Simulation summary

| formula | symmetry | system | theory | result |
|---|---|---|---|---|
| YAg2InO4 | No. 164 | at T = 300 K | r2SCAN | lattice contribution to the thermal conductivity along a within one grain of size 100 nm 7.0 W/mK; b-axis κph within one 100 nm crystallite 7.0 W/mK; c-axis lattice thermal conductivity of a single 100 nm grain 9.4 W/mK |
| InBi | P4/nmm | - | r2SCAN+rVV10 | single-axis rms displacement u_rms (In, 0 K) 0.047 Å; single-axis rms displacement u_rms (Bi, 0 K) 0.041 Å |